DFT results

Ba2N2O11Ti6 in Cm, hole transport; HSE06 + spin-orbit coupling; maximum power factor divided by relaxation time at 300 K 15 ×10¹⁰ W/(m K² s); maximum power factor divided by relaxation time at 600 K 19 ×10¹⁰ W/(m K² s); maximum power factor divided by relaxation time at 900 K 23 ×10¹⁰ W/(m K² s)
KSbO3-type Bi3O11Ru3, O 1s photoelectron line, reference: IrO2, in space group 136; r2SCAN; core-electron binding energy (CEBE) measured from the Fermi level 528.97 eV; core-level shift -1.03 eV; core-level shift excluding final-state screening -1.10 eV; BE shift due to core-hole screening 0.07 eV
ErBi2O4Cl in P4/mmm, electrons; HSE06; maximum power factor divided by relaxation time at 300 K 2.3 ×10¹⁰ W/(m K² s); maximum power factor divided by relaxation time at 600 K 6.4 ×10¹⁰ W/(m K² s); maximum power factor divided by relaxation time at 900 K 12 ×10¹⁰ W/(m K² s)
bcc Fe in Im-3m; r2SCAN; orientation-averaged linear expansion coefficient α(300 K) 11.9 ×10⁻⁶ K⁻¹; mean coefficient of linear thermal expansion from 300 to 1000 K 12.8 ×10⁻⁶ K⁻¹; full-QHA average linear expansion coefficient α at 300 K 12.6 ×10⁻⁶ K⁻¹; electronic contribution to the CTE 0.2 ×10⁻⁶ K⁻¹; mean Gruneisen coefficient γ(300 K) 1.88; thermal pressure coefficient at 300 K 6.1 MPa/K [experimental value: linear thermal expansion coefficient = 11.76 10⁻⁶/K (alpha, bcc), Grüneisen parameter = 1.6 (derived from expansion, compressibility and heat capacity)]
defect chalcopyrite cobalt thiogallate, at 300 K; r2SCAN; lattice thermal conductivity (kL) 17 W/(m K); κL (isotopically pure) 17 W/(m K); lattice thermal conductivity κL for 100 nm grains 7.2 W/(m K); thermal diffusivity due to phonons 9.5 mm²/s; CV 1.78 MJ/(m³ K); anharmonic phonon line width in % of frequency (heat-capacity-weighted average) 0.60
BaGe6N8 in Imm2; r2SCAN; maximum thickness-shear electromechanical coupling coefficient k² 1.3 %; maximum clamped-film piezoelectric constant e31,f 0.57 C/m²; largest energy harvesting figure of merit e31,f²/ε 2.8 GPa
Cl2Cu3O4Sr2 in I4/mmm; r2SCAN; average on-site force constant of Sr 90 N/m; average on-site force constant of Cu 239 N/m; average on-site force constant of O 171 N/m; average on-site force constant of Cl 40 N/m
bcc potassium; r2SCAN; maximum phonon frequency 79 cm-1; first moment of the normalized phonon density of states 51 cm-1; ΘD from the first moment of the phonon DOS 99 K; maximum phonon gap 0 cm-1; E_ZPE 9.6 meV/atom; specific heat capacity at constant volume cV (T = 298 K) 0.634 J/(g K) [experimental value: Debye temperature = 91.1 K (referred to 0 K)]
PaS4Y in C2/m, at 600 K; r2SCAN+rVV10; lattice contribution to the thermal conductivity along a within one grain of size 100 nm 1.3 W/(m K); lattice thermal conductivity along the b axis within a single 100 nm grain 4.0 W/(m K); phonon thermal conductivity in the c direction inside one 100 nm grain 2.9 W/(m K)
LaO2Rb in R-3m, electron transport; HSE06 + spin-orbit coupling; thermopower S with 1e+18 carriers/cm³ at 600 K -632 μV/K; thermopower S with 1e+19 carriers/cm³ at 600 K -434 μV/K; thermopower S with 1e+20 carriers/cm³ at 600 K -241 μV/K; thermopower S with 1e+21 carriers/cm³ at 600 K -89 μV/K
V4O7 in P-1; r2SCAN+U (remark: may be too low, without LO-TO splitting); maximum phonon frequency 752 cm-1
ordered Ba0.5Ca0.5P2O6 in P21/c; r2SCAN; Ba RMS displacement per axis at 298 K 0.100 angstrom; Ca RMS displacement per axis at 298 K 0.095 angstrom; P RMS displacement per axis at 298 K 0.089 angstrom; O RMS displacement per axis at 298 K 0.118 angstrom
BrDyS in Pmmn, at 600 K; r2SCAN+rVV10; 100 × F_cubic/F_harmonic at classical thermal displacements 27; percentage share of four-phonon interactions in the scattering of heat-conducting phonons 33; percentage contribution of tunneling to thermal conductivity 6
ErNaS2 in R-3m; r2SCAN (remark: without LO-TO splitting); top zone-centre optical mode 286 cm-1
K2NiO2 in I4/mmm; r2SCAN+U; K RMS displacement per axis at 0 K 0.061 angstrom; Ni RMS displacement per axis at 0 K 0.051 angstrom; O RMS displacement per axis at 0 K 0.071 angstrom
Ba2CaIn2O6 in I4/mmm, electron transport; r2SCAN + spin-orbit coupling; thermopower S with 1e+18 carriers/cm³ at 600 K -462 μV/K; thermopower S with 1e+19 carriers/cm³ at 600 K -269 μV/K; thermopower S with 1e+20 carriers/cm³ at 600 K -109 μV/K